GaAl2N3 (C222, orthorhombic), under 2.5 GPa by r²SCAN => cell volume per atom 10.6 Å3/atom
Ga4TeSe2S (P3m1, trigonal) by PBE+D3(BJ) => cell volume per atom 25.1 Å3/atom
Sn4Ge3 (C2/m, monoclinic) by PBE => cell volume per atom 25.5 Å3/atom
Sr3MgCoO6 (R-3c, rhombohedral), magnetic ordering: ferromagnetic by PBE+U => magnetization M 0.43 μB/atom